Calculated properties

Formula & System & Method & Remark & lg(k_fwd/s⁻¹) at 200 °C & lg(k_fwd/s⁻¹) at 300 °C & lg(k_fwd/s⁻¹) at 400 °C & lg(k_rev/s⁻¹) at 300 °C, site-normalised, unit coverages \\
\hline
HCO* → CH* + O* on Mo(110) precovered with 10.7 O/nm² & 1.12 nm² cell & harmonic transition-state theory on RPBE//rev-vdW-DF2 & the layer has a lower arrangement that the search missed; the barrier may be far too high, as the path may not begin at the reactant's lowest pose & -2.8 & -0.1 & 1.8 & -11.2 \\